First-principles data

BEEF-vdW + harmonic transition-state theory on rescaled rev-vdW-DF2 geometries and vibrations run on N migration toward the Al/Sc-terminated (111) face of Al3Sc from just beneath it, the most weakly bound atom of an adsorbed layer of 4.6 N atoms/nm² (4 per cell), with the others left on the surface, from its most stable site 2.15 to 4.3 Å deep to that up to 2.15 Å deep (remark: not checked against measurements) finished: log10 k (k in s⁻¹) at 200 °C = 2.4, log10 k (k in s⁻¹) at 300 °C = 4.3, log10 k (k in s⁻¹) at 400 °C = 5.6
DFT (PBEsol) run on a single Cu adatom at a close-packed step, with Mg in every second site of its edge, of Cu(100) (remark: the adatom is metastable, as it's lower once it enters or rearranges the surface; the added element's arrangement is assumed) finished: step-foot site energy referenced to the terrace = -0.542 eV
PBE0-D3(BJ)//ωB97X-D3(BJ) run on gas-phase dissociative ionization e⁻ + Rh(MeCp)(CO) → Rh(MeCp)⁺ + CO + 2 e⁻ (remark: not checked against measurements; a ground state's spin is unsure) finished: thermodynamic energy threshold E_thr at 0 K = 8.38 eV
optB88-vdW on rev-vdW-DF2 geometries run on clean α-Al2O3(0001) surface, ordered monolayer of the thiol C10H5F17S (R-SH → RS* + H*, R = 1H,1H,2H,2H-perfluorodecyl, H* on a surface anion), 2.56 molecules per nm², 1 per cell (remark: not checked against measurements) finished: ΔE_rxn per molecule (vs uncoated surface + gas, negative if favourable) = -2.98 eV
ωB97X-D3(BJ) run on gaseous AlMe(AsH3)⁻, doublet, anion of: (arsine)(methyl)aluminium (remark: more diffuse functions might bind the anion more; the ion is at best metastable) finished: Al-C internuclear distance = 2.072 angstrom, Al-As internuclear distance = 2.616 angstrom, bond angle ∠(As–Al–C) = 88 deg
rev-vdW-DF2 run on the reaction 4 CoAl(s) + [Al(N(CH3)2)3]2(g) → 6 AlN(s) + 4 Co(s) + 3 C(s) + 9 CH4(g) (remark: this method missed its lab check, putting depositions too far uphill) finished: reaction energy from total electronic energies = -13.83 eV, free energy change of the reaction at 200 °C, 1 bar of each gas = -19.33 eV, free energy change of the reaction at 300 °C, 1 bar of each gas = -20.30 eV, free energy change of the reaction at 400 °C, 1 bar of each gas = -21.26 eV
transition-state theory on rev-vdW-DF2//r2SCAN+rVV10 run on Cu2O(100) with 5.6 bridging OH per nm² (a model of copper's native oxide), carrying the product of O-H* + RuO4 → O-RuO3(OH)*, reaction RuO3(OH)* + H2 → RuHO2(OH)2*, 1.43 nm² cell, gas at 10 Pa (remark: not checked against measurements; a spin crossing wasn't calculated; its electronic state is in doubt; the precursor's own reaction is doubtful; with estimated vibrations) finished: decadic logarithm of the rate coefficient in s⁻¹ for reaction out of the adsorbed state at 250 °C = -0.9
ωB97X-D3(BJ) run on gaseous PMe2Ph, name: dimethyl(phenyl)phosphine finished: zero-point energy = 4.586 eV
LAK + Boltzmann transport with a constant relaxation time run on cubic Sc3SnB (Pm-3m), r2SCAN structure (remark: the same calculation in r2SCAN missed its lab check on Hall coefficients for a constant mean free path; the mean Hall coefficient's sign depends on the scattering that is assumed) finished: ordinary low-field Hall coefficient RH at 295 K (negative for electrons) = -26.8 ×10⁻¹⁰ m³/C
ωB97M-V/SMD//B3LYP-D4 run on splitting of the silicon–hydrogen bond of Si(GeH3)F2–H (a cluster mimicking SiGe) by the OH⁻ anion in water, 3 further explicit waters, etchant at 1 mol/L, associative path (remark: this method missed its lab check) finished: complexation free energy at 25 °C (reactant complex minus separated reactants) = 33.9 kJ mol⁻¹, G(first intermediate, adduct) − G(separated reactants) at 25 °C = -58.9 kJ mol⁻¹, Gibbs energy at 25 °C of the second transition state, where the silicon–hydrogen bond breaks, referenced to infinitely separated reactants = 16.6 kJ mol⁻¹, Gibbs energy of the 2nd intermediate with respect to the infinitely separated reactants at 25 °C (bond ruptured, new group attached to the centre) = 13.4 kJ mol⁻¹, G(product complex) − G(separated reactants) at 25 °C = -145.6 kJ mol⁻¹
r2SCAN + T-matrix and Boltzmann transport run on wurtzite AlN (P63mc), Si on N's site, charge -1, no free-carrier scattering, 1e20 defects/cm³, averaged over directions (remark: this method missed its lab check on dopants that give free carriers; the defect's scattering is probably a little low; the change in the bonds probably reaches beyond the atoms calculated) finished: phonon thermal conductivity at 300 K with defect-induced force-constant changes but no mass difference = 155 W/(m K)
r2SCAN+rVV10 run on Sn-substituted perovskite CaTiO3 (1 Sn on Ti sites per 8 formula units), stress-free, space group P1, pseudocubic axes a ≤ b ≤ c (remark: not checked against measurements; functionals disagree on how polar it is; the cell is polar, so this may be a frozen ferroelectric's response; includes local shifts around the defects) finished: P_ionic from formal oxidation states = 5.5 μC/cm2
r2SCAN + T-matrix and Boltzmann transport run on ZnO, Na-on-Zn substitution, charge -1, no free-carrier scattering, 1e20 defects/cm³, averaged over directions (remark: this method missed its lab check on dopants that give free carriers) finished: lattice thermal conductivity at 300 K with defect scattering from the mass difference only = 43.9 W/(m K)
harmonic transition-state theory on r2SCAN+rVV10//rev-vdW-DF2 run on H abstraction from adsorbed SiH3OC(CH3)(CHC(CH3)(O)), giving SiH2OC(CH3)(CHC(CH3)(O))* + H*, on Ni(111) (remark: the same calculation in rev-vdW-DF2 missed its lab check on barriers; a lower, chelated state may have been missed; it probably has a faster way to split; no saddle was found on the path; further bonds break past the saddle) finished: base-10 logarithm of the forward reaction rate constant in s⁻¹ at 200 °C = 13.0, base-10 logarithm of the forward reaction rate constant in s⁻¹ at 300 °C = 13.1, base-10 logarithm of the forward reaction rate constant in s⁻¹ at 400 °C = 13.1
HSE06 ΔSCF run on SiO2 on Si(001) (model 2), Si atom (bonded to 2 O at 1.62 Å, 1 N at 1.70 Å and 1 Si at 2.39 Å; bonded to the added N; 0.9 Å into the Si from the interface) at a regular Si-Si bond with added NH (charge 0; 1.4 Å into the Si from the interface) in a stack (remark: atoms' shifts narrowly missed their lab check; one small model of the interface; the frozen core made Si's shifts 12% too large in test molecules) finished: Si 2p CLS vs. the average BE inside defect-free Si = 2.06 eV
r2SCAN meta-GGA run on AlN (wurtzite), B content 25% of cation sites, stress-free, one quasi-random Al36B12N48 cell, uniform polarization reversal through the layered hexagonal structure finished: spontaneous polarization Ps (half the switched charge along c) = 144.8 μC/cm2
HSE06 hybrid DFT run on Si, Zn at a substitutional site adjacent to Zn at a substitutional site, charge 0, spin 1, about D3d symmetry, nucleus: Si with 4 Si at 2.36 Å, 2.36 Å from the atom with the most spin, mean of 6 alike (remark: the ground state is unsure; probably depends on the cell's size; the isotropic part lacks core polarization) finished: ²⁹Si principal hyperfine coupling constant (smallest in magnitude) = -0.39 MHz, middle principal silicon-29 HFC value by magnitude = 1.24 MHz, ²⁹Si A-tensor eigenvalue of greatest magnitude = 1.74 MHz
PBEsol + a wind-force scattering model run on Mo (Im-3m), jump of one solute Ag atom into a neighboring Mo vacancy, 2.73 Å jump with fractional vector 0.5, 0.5, 0.5 (remark: the same calculation in r2SCAN missed its lab check; its sign is often wrong in transition metals) finished: wind effective charge–resistivity product K for current along the hop direction (negative if the atom is pushed with the electrons) = -49 μΩ cm
HSE06 hybrid DFT run on orthorhombic HfO2 (Pca21), Au_{i} migration, path: the lowest for long-range travel along one line, charge +3 (remark: not checked against measurements) finished: migration energy = 2.22 eV
rev-vdW-DF2 run on individual platinum atom on otherwise adsorbate-free NiSi(010) (Pnma indexing, smallest lattice constant b) (remark: the same calculation in r2SCAN+rVV10 missed its lab check on metal adatoms; the thin slab distorts; the surface is metastable, as it has a lower form) finished: ΔE_ads from the free atom (negative = exothermic) = -6.790 eV
HSE06 on r2SCAN geometries run on InGaZnO4 (amorphous, quench rate = 3 K/ps), O atom (bonded to 1 In, 1 Ga and 1 Zn; 1.66 Å from the defect) at interstitial H (charge -1; as a hydroxyl; nearest metals Ga at 2.5 Å, Zn at 2.5 Å, In at 2.6 Å, In at 2.6 Å and Zn at 3.3 Å) (remark: such values missed their lab check; a learned potential made the glass; it may ionize in a larger cell; metals trap two of the electrons, and in HSE06 such forms are almost never as stable as charge +1) finished: oxygen-17 quadrupolar coupling C_Q = 4.72 MHz
PBE0-D3(BJ)//ωB97X-D3(BJ) run on gas-phase dissociative ionization e⁻ + InH2(iPr) → InH2⁺ + iPr + 2 e⁻ (remark: not checked against measurements) finished: thermodynamic energy threshold E_thr at 0 K = 8.86 eV
ωB97M-V//r2SCAN+rVV10 run on AlMe2Cl adsorbed on bare Ge(111), with adatoms and rest atoms (2×2), coverage 0.60 per nm², intact (remark: the same calculation in r2SCAN+rVV10 missed its lab check) finished: adsorption energy relative to half a free dimethylaluminium chloride molecule, [AlMe2Cl]2 = -0.48 eV
optB88-vdW//r2SCAN+rVV10 run on Ru (0001), bare, reaction Ti(NMe2)4 → C8H23N4Ti* + H* (by C-H scission; Ti(NMe2)4 = tetrakis(dimethylamido)titanium) at a full inhibitor layer of bis(dimethylamino)dimethylsilane (bound by SiMe2(NMe2)2 → SiC6H17N2* + ½ H2; 1.9 per nm²), 1.57 nm² cell (remark: not checked against measurements; the inhibitors move aside, over an unknown barrier) finished: apparent barrier (transition state vs. separated reactants) = 0.52 eV, reaction barrier from the adsorbed state = 1.36 eV, shift of the transition-state energy by the inhibitor, inhibited less uninhibited surface, each at its best site = 3.05 eV, reaction energy with the products still adsorbed, referenced to the separated reactants = 0.12 eV